Compound	Space group	Case	Functional	Remark	a_iso(¹⁷O) [MHz]	Axial component of the ¹⁷O hyperfine tensor, (A∥ − A_iso)/2 [MHz]	¹⁷O nuclear quadrupole coupling e²Qq/h [MHz]	Voronoi atomic spin population ρ [electrons]
orthorhombic hafnium dioxide	Pca21, no. 29	Y dopant on a Hf site, charge +1, spin 1, about C1 symmetry, nucleus: O with 2 Hf at 2.11 to 2.14 Å, 1 O at 2.32 Å and 1 Y at 2.37 Å, 4.39 Å from the atom with the most spin	PBEsol on HSE06 geometries	a lower, rearranged state exists; the defect's images may have set the spin's place; the electron may be partly the host's own	-14.3	-32.8	-6.41	0.431